We ran r²SCAN+U on CaCo₂SiO₆ (space group Pm, No. 6) and found that its theoretical direct gap E_g^dir is 1.75 eV.
When Co₄Fe₅Ge₃O₁₆ (space group C2, No. 5) is calculated with DFT-HSE06, the theoretical direct gap E_g^dir is 0.87 eV and the density is 5.61 g/cm^3.
When BaCaGa4O8 (space group Imm2) is calculated with DFT-PBE, the theoretical direct gap E_g^dir is 3.07 eV.
When Rb2MnF4 (space group I4/mmm) is calculated with r²SCANh, the theoretical direct gap E_g^dir is 4.44 eV and the density is 4.08 g/cm^3. As measured, it has a density of 3.987 g/cm³ (K2NiF4 type, X-ray density).
When ScHf₂TiN₅ (space group Cm, No. 8) is calculated with DFT-PBEsol, the theoretical direct gap E_g^dir is 1.08 eV.
When Li₆AsF₃ (space group P4/nmm, No. 129) is calculated with DFT-HSE06, the theoretical direct gap E_g^dir is 1.40 eV.
When Mn4TaS8 (space group Cm) is calculated with DFT-r2SCAN, the theoretical direct gap E_g^dir is 0.21 eV.
We ran r²SCAN+D4 on NH₄H₂PO₂ (space group Cmme, No. 67) and found that its theoretical direct gap E_g^dir is 5.70 eV.
When GeF₄ (space group I-43m, No. 217) is calculated with r²SCAN+rVV10, the theoretical direct gap E_g^dir is 6.51 eV.
When Cs₂AgGaBr₆ (space group P4/mmm, No. 123) is calculated with HSEsol, the theoretical direct gap E_g^dir is 1.58 eV, the density is 4.95 g/cm^3 and the formation energy with respect to competing phases is 70 meV/atom.
When TlRu₂O₄(AsO₄) (space group C2, No. 5) is calculated with DFT-r2SCAN, the theoretical direct gap E_g^dir is 0.63 eV.
When C₄O₂S₄ (space group P2₁/c, No. 14) is calculated with r²SCAN+D4, the theoretical direct gap E_g^dir is 2.73 eV.